MgCd3S4 [I-42m]
functional: r²SCAN
mean atomic volume: 24.6 Å³/atom

ScTi14FeC15H [I-4m2]
functional: GGA-PBEsol
mean atomic volume: 9.9 Å³/atom

GaBAs2 [I-42d]
functional: r²SCAN
mean atomic volume: 17.7 Å³/atom

LaAu3O6 [P2_1/c]
functional: r²SCAN
mean atomic volume: 14.3 Å³/atom

TaBeB [P-62m]
functional: r²SCAN
mean atomic volume: 10.2 Å³/atom

ScGaO2 [P-3m1]
functional: r²SCAN
mean atomic volume: 15.0 Å³/atom

MnTcO4 [I4_1md]
functional: r²SCAN
mean atomic volume: 10.1 Å³/atom

Ca2La7Ni3N9 [C2/m]
functional: r²SCAN
mean atomic volume: 17.2 Å³/atom